With r²SCAN+rVV10, we obtain for a surface Ti atom (bonded to 4 O, and to O of the adsorbate; 1.5 Å below the adsorbate-free surface's top heavy atom) beside reacted acetone (turned into C3H7O2 (with OH from the slab, on Ti)) on TiO2(001) (anatase, hydroxylated, terminal OH at 4.7 nm⁻²) (at a coverage of 0.78/nm²) (remark: the real surface's full reconstruction is left out; other products may be lower) a min. Ti-O bond distance of 1.77 Å, a length of the longest titanium–oxygen bond of 2.04 Å and a Ti(surface)-O(adsorbate) bond distance of 1.82 Å.